Computed values

formula  case  functional  remark  result
amorphous In-Zn oxide (In:Zn = 1:2)  In atom (bonded to 5 O; to 6 O without the defect; 2.79 Å from the defect) at an O vacancy holding one H (charge -1; as H on metal; the missing O was bonded to 3 In and 2 Zn; nearest metals In at 1.8 Å, Zn at 2.1 Å, In at 2.3 Å, In at 2.8 Å and Zn at 2.9 Å)  HSE06 on r²SCAN geometries  such values missed their lab check, which had only other elements; a learned potential made the glass; it may ionize in a larger cell; metals trap two of the electrons, and in HSE06 such forms are almost never as stable as charge +1; the sign means little, as η is near 1  quadrupole coupling C_Q of ¹¹⁵In -201 MHz
a-In–Ga–Zn–O with cation ratio In:Ga:Zn = 4:1:1  In atom (bonded to 6 O; 3.16 Å from the defect) at interstitial H (charge -1; as a hydroxyl; nearest metals In at 2.5 Å, In at 2.7 Å, In at 2.8 Å, In at 3.2 Å and In at 3.3 Å)  DFT-r2SCAN  such values missed their lab check, which had only other elements; a learned potential made the glass; metals trap two of the electrons, and in HSE06 such forms are almost never as stable as charge +1; includes a lasting rearrangement of the glass  quadrupole coupling C_Q of ¹¹⁵In -109 MHz; field-gradient asymmetry η 0.46
amorphous In-Ga oxide (In:Ga = 3:1)  In atom (bonded to 5 O at 2.09 to 2.20 Å), defect-free, quenched sample 8  LAK on r²SCAN geometries  such values missed their lab check, which had only other elements; a learned potential made the glass  quadrupole coupling C_Q of ¹¹⁵In -162 MHz
amorphous In-Zn oxide (In:Zn = 5:1)  In atom (neighbours O at 2.13, 2.15, 2.15 and 2.19 Å; H at 2.01 Å; nearest metal Zn at 3.01 Å; 1.67 Å from the defect) at an O vacancy holding one H (charge -1; as H on metal; the missing O was bonded to 3 In; nearest metals In at 1.7 Å, In at 2.0 Å, In at 2.3 Å, In at 2.9 Å and Zn at 3.4 Å)  HSE06 on r²SCAN geometries  such values missed their lab check, which had only other elements; a learned potential made the glass; the structure isn't a minimum in HSE06; it may ionize in a larger cell; metals trap two of the electrons, and in HSE06 such forms are almost never as stable as charge +1  quadrupole coupling C_Q of ¹¹⁵In 345 MHz; field-gradient asymmetry η 0.26
a-In–Ga–Zn–O with cation ratio In:Ga:Zn = 2:1:1  In atom (bonded to 6 O; 3.72 Å from the defect) at an O vacancy with one H 2.1 Å away (charge -1; as H on metal; the missing O was bonded to 2 In and 1 Ga; the metals nearest to the vacant site are Ga at 1.5 Å, In at 1.7 Å, In at 2.3 Å, Ga at 3.8 Å and In at 3.9 Å)  DFT-r2SCAN  such values missed their lab check, which had only other elements; a learned potential made the glass; metals trap two of the electrons, and in HSE06 such forms are almost never as stable as charge +1  quadrupole coupling C_Q of ¹¹⁵In 234 MHz; field-gradient asymmetry η 0.31
a-In–Ga–Zn–O with cation ratio In:Ga:Zn = 10:1:1  In atom (neighbours O at 2.09, 2.09, 2.12, 2.18, 2.32 and 2.35 Å; nearest metal Ga at 3.03 Å; 2.92 Å from the defect) at interstitial H (charge +1; as a hydroxyl; nearest metals In at 2.8 Å, In at 2.9 Å, In at 2.9 Å, In at 3.0 Å and In at 3.0 Å)  DFT-r2SCAN  such values missed their lab check, which had only other elements; a learned potential made the glass; includes a lasting rearrangement of the glass  quadrupole coupling C_Q of ¹¹⁵In -136 MHz; field-gradient asymmetry η 0.77
a-In–Ga–Zn–O with cation ratio In:Ga:Zn = 3:2:1  In atom (bonded to 7 O at 2.10 to 2.39 Å), defect-free, quenched sample 6  r²SCAN with semicore states  such values missed their lab check, which had only other elements; a learned potential made the glass  quadrupole coupling C_Q of ¹¹⁵In 206 MHz
amorphous In-Ga oxide (In:Ga = 1:5)  In atom (bonded to 6 O at 2.05 to 2.65 Å), defect-free, quenched sample 5  r²SCAN with semicore states  such values missed their lab check, which had only other elements; a learned potential made the glass  quadrupole coupling C_Q of ¹¹⁵In 420 MHz
non-crystalline InGaZnO4 formed by cooling at 3 kelvin per picosecond  In atom (bonded to 5 O; 2.97 Å from the defect) at an O vacancy with one H 3.7 Å away (charge -1; as H on metal; the missing O was bonded to 1 In, 1 Ga and 2 Zn; the metals nearest to the vacant site are Ga at 1.2 Å, Ga at 1.7 Å, Ga at 2.8 Å, Zn at 3.0 Å and In at 3.3 Å)  LAK on r²SCAN geometries  such values missed their lab check, which had only other elements; a learned potential made the glass; it may ionize in a larger cell; metals trap two of the electrons, and in HSE06 such forms are almost never as stable as charge +1  quadrupole coupling C_Q of ¹¹⁵In -132 MHz
amorphous In-Ga-Zn oxide (In:Ga:Zn = 5:1:3)  In atom (with a share of the trapped electrons; neighbours O at 2.16, 2.24, 2.28, 2.31 and 2.34 Å; nearest metal In at 3.15 Å; 1.87 Å from the defect) at an O vacancy (charge 0; the missing O was bonded to 4 In; nearest metals In at 1.8 Å, In at 1.9 Å, In at 1.9 Å, In at 3.6 Å and In at 3.7 Å)  LAK on r²SCAN geometries  such values missed their lab check, which had only other elements; a learned potential made the glass  quadrupole coupling C_Q of ¹¹⁵In 124 MHz; field-gradient asymmetry η 0.75
amorphous ternary oxide containing indium and gallium in a mole ratio of 2 to 1  In atom (bonded to 6 O; 3.02 Å from the defect) at an O vacancy (charge +2; the missing O was bonded to 2 In and 1 Ga; nearest metals Ga at 2.0 Å, In at 2.2 Å, In at 2.6 Å, In at 3.0 Å and Ga at 3.4 Å)  HSE06 on r²SCAN geometries  such values missed their lab check, which had only other elements; a learned potential made the glass  quadrupole coupling C_Q of ¹¹⁵In -122 MHz
a-In–Ga–Zn–O with cation ratio In:Ga:Zn = 2:3:1  In atom (bonded to 6 O at 2.15 to 2.27 Å), defect-free, quenched sample 5  r²SCAN with semicore states  such values missed their lab check, which had only other elements; a learned potential made the glass  quadrupole coupling C_Q of ¹¹⁵In -145 MHz
amorphous ternary oxide containing indium and gallium in a mole ratio of 1 to 1  In atom (bonded to 6 O at 2.09 to 2.33 Å), defect-free, quenched sample 5  r²SCAN with semicore states  such values missed their lab check, which had only other elements; a learned potential made the glass  quadrupole coupling C_Q of ¹¹⁵In 200 MHz
amorphous In2O3  In atom (bonded to 6 O; 3.12 Å from the defect) at interstitial H (charge -1; as H on metal; nearest metals In at 1.9 Å, In at 2.7 Å, In at 2.9 Å, In at 3.1 Å and In at 3.2 Å)  DFT-r2SCAN  such values missed their lab check, which had only other elements; a learned potential made the glass; usually not the lowest form at this charge  quadrupole coupling C_Q of ¹¹⁵In -244 MHz; field-gradient asymmetry η 0.61
amorphous In-Zn oxide (In:Zn = 2:1)  In atom (bonded to 5 O; 3.85 Å from the defect) at interstitial H (charge +1; as a hydroxyl; nearest metals In at 2.6 Å, In at 2.6 Å, In at 2.6 Å, In at 2.7 Å and Zn at 2.8 Å)  DFT-r2SCAN  such values missed their lab check, which had only other elements; a learned potential made the glass; includes a lasting rearrangement of the glass  quadrupole coupling C_Q of ¹¹⁵In 189 MHz; field-gradient asymmetry η 0.81
a-In–Ga–Zn–O with cation ratio In:Ga:Zn = 5:1:6  In atom (bonded to 5 O; 2.70 Å from the defect) at interstitial H (charge -1; as a hydroxyl; nearest metals Zn at 2.4 Å, Zn at 2.4 Å, In at 2.6 Å, In at 2.7 Å and Ga at 3.1 Å)  DFT-r2SCAN  such values missed their lab check, which had only other elements; a learned potential made the glass; it may ionize in a larger cell; metals trap two of the electrons, and in HSE06 such forms are almost never as stable as charge +1; the sign means little, as η is near 1  quadrupole coupling C_Q of ¹¹⁵In -254 MHz; field-gradient asymmetry η 1
a-In–Ga–Zn–O with cation ratio In:Ga:Zn = 3:1:2  In atom (bonded to 5 O; 2.68 Å from the defect) at an O vacancy with one H 4.4 Å away (charge -1; as H on metal; the missing O was bonded to 3 In; the metals nearest to the vacant site are In at 1.5 Å, In at 2.2 Å, Ga at 2.5 Å, In at 2.7 Å and In at 3.5 Å)  DFT-r2SCAN  such values missed their lab check, which had only other elements; a learned potential made the glass; it may ionize in a larger cell; metals trap two of the electrons, and in HSE06 such forms are almost never as stable as charge +1; includes a lasting rearrangement of the glass  quadrupole coupling C_Q of ¹¹⁵In -222 MHz; field-gradient asymmetry η 0.44
a-In–Ga–Zn–O with cation ratio In:Ga:Zn = 2:1:2  In atom (bonded to 5 O at 2.14 to 2.25 Å), defect-free, quenched sample 7  LAK on r²SCAN geometries  such values missed their lab check, which had only other elements; a learned potential made the glass  quadrupole coupling C_Q of ¹¹⁵In 250 MHz
amorphous ternary oxide containing indium and zinc in a mole ratio of 1 to 3  In atom (bonded to 6 O at 2.10 to 2.51 Å), defect-free, quenched sample 6  LAK on r²SCAN geometries  such values missed their lab check, which had only other elements; a learned potential made the glass  quadrupole coupling C_Q of ¹¹⁵In 230 MHz
a-In–Ga–Zn–O with cation ratio In:Ga:Zn = 1:3:6  In atom (bonded to 5 O at 2.04 to 2.35 Å), defect-free, quenched sample 5  LAK on r²SCAN geometries  such values missed their lab check, which had only other elements; a learned potential made the glass  quadrupole coupling C_Q of ¹¹⁵In -138 MHz
a-In–Ga–Zn–O with cation ratio In:Ga:Zn = 1:4:1  In atom (with a share of the trapped electrons; neighbours O at 2.22, 2.31, 2.32 and 2.45 Å; nearest metal In at 2.84 Å; 3.53 Å from the defect) at interstitial H (charge -1; as a hydroxyl; nearest metals Zn at 2.7 Å, In at 2.7 Å, In at 3.1 Å, Zn at 3.2 Å and Ga at 3.3 Å)  LAK on r²SCAN geometries  such values missed their lab check, which had only other elements; a learned potential made the glass; metals trap two of the electrons, and in HSE06 such forms are almost never as stable as charge +1  quadrupole coupling C_Q of ¹¹⁵In -339 MHz; field-gradient asymmetry η 0.52
a-In–Ga–Zn–O with cation ratio In:Ga:Zn = 3:1:1  In atom (bonded to 5 O; 3.56 Å from the defect) at an O vacancy holding two H (charge 0; as two H on metals; the missing O was bonded to 1 In and 2 Ga; nearest metals Ga at 2.0 Å, Ga at 2.2 Å, In at 2.7 Å, In at 3.4 Å and In at 3.6 Å)  LAK on r²SCAN geometries  such values missed their lab check, which had only other elements; a learned potential made the glass; the sign means little, as η is near 1  quadrupole coupling C_Q of ¹¹⁵In -163 MHz
a-In–Ga–Zn–O with cation ratio In:Ga:Zn = 2:1:3  In atom (bonded to 6 O; 2.82 Å from the defect) at two interstitial H from a split H2 (charge 0; as one H on metal and a hydroxyl; the metals nearest to either H are Zn at 1.7 Å, Zn at 1.8 Å, Zn at 2.2 Å, In at 2.6 Å and In at 2.8 Å)  HSE06 on r²SCAN geometries  such values missed their lab check, which had only other elements; a learned potential made the glass  quadrupole coupling C_Q of ¹¹⁵In -395 MHz
amorphous ternary oxide containing indium and gallium in a mole ratio of 1 to 2  In atom (bonded to 6 O; 3.87 Å from the defect) at an O vacancy (charge 0; the missing O was bonded to 1 In and 3 Ga; nearest metals Ga at 1.6 Å, Ga at 1.7 Å, Ga at 2.3 Å, In at 2.7 Å and Ga at 3.2 Å)  HSE06 on r²SCAN geometries  such values missed their lab check, which had only other elements; a learned potential made the glass; the sign means little, as η is near 1  quadrupole coupling C_Q of ¹¹⁵In -111 MHz
amorphous ternary oxide containing indium and zinc in a mole ratio of 1 to 1  In atom (bonded to 5 O at 2.07 to 2.28 Å), defect-free, quenched sample 7  LAK on r²SCAN geometries  such values missed their lab check, which had only other elements; a learned potential made the glass; the sign means little, as η is near 1  quadrupole coupling C_Q of ¹¹⁵In 159 MHz